| crystal | symmetry | case | theory | remark | result |
|---|---|---|---|---|---|
| Si(110) surface whose outermost atoms are each bonded to one terminal H | - | ordered monolayer of the alkyne C10H18 (Si-H* + R-C≡CH → Si-CH=CHR*, R = octyl), 3.19 molecules per square nanometre, with 2 in the computational cell | optB88-vdW on rev-vdW-DF2 geometries | not checked against measurements | SAM formation energy per molecule vs the unfunctionalized surface and gas-phase precursor (negative if exothermic) -2.87 eV |
| Ni1 Si2 | Fm-3m | Ta at the Si position (TaSi) | PBEsol on r2SCAN geometries | not checked against measurements | defect formation energy of dissolved Ta, chemical potentials fixed by bulk Ta and bulk Si 0.98 eV |